Within DFT (LDA), the indium manganese oxide InMnO3 (space group No. 194) (remark: not the ground state) is found to have a magnetic moment of 0.78 Bohr magnetons per atom.

Within hybrid DFT (HSE06), a sheet of VSnSe4 (+1% uniaxial strain in its plane, at right angles to a shortest lattice vector) (remark: doubtful) is found to have a magnetic moment of 0.19 Bohr magnetons per atom.

Within SCAN, iron (space group No. 139) is found to have a magnetic moment of 0.00 Bohr magnetons per atom. As measured, Fe (bct, I4/mmm) has a saturation moment per atom of 2.2 μB (40 K, 0.8 nm film on MgO(001), Au capped, polarised neutron reflection).

Within DFT (PBE), ZnMn2O4 (space group I41/amd) (remark: not the ground state) is found to have a magnetic moment of 1.14 Bohr magnetons per atom.

Within DFT (PBE), the manganese zinc telluride MnZnTe2 (space group No. 160) (remark: not the ground state) is found to have a magnetic moment of 1.25 Bohr magnetons per atom.

BaSrFeBiSe6 (space group F-43m) (at 1 GPa) was studied in DFT (PBE), where its magnetic moment equals 0.31 Bohr magnetons per atom.

Within DFT (PBEsol), titanium(III) oxide (space group No. 160) is found to have a magnetic moment of 0.14 Bohr magnetons per atom.

the cadmium manganese telluride CdMnTe2 (space group No. 65) (+1% biaxial strain in the (100) plane) was studied in DFT (PBE), where its magnetic moment equals 0.00 Bohr magnetons per atom.

Within DFT (PBEsol), PbFe2OS2 (space group No. 59) (on the lattice of BaFe2OS2) is found to have a magnetic moment of 1.31 Bohr magnetons per atom.

melilite-type K2CoV2O7 was studied in PBE+U, where its magnetic moment equals 0.25 Bohr magnetons per atom.

the lithium iron tin oxide Li3Fe4SnO8 (space group No. 2) was studied in PBE+U, where its magnetic moment equals 0.06 Bohr magnetons per atom.

Within PBE+U, the lithium magnesium manganese fluoride Li2MgMnF7 (space group No. 46) is found to have a magnetic moment of 0.36 Bohr magnetons per atom.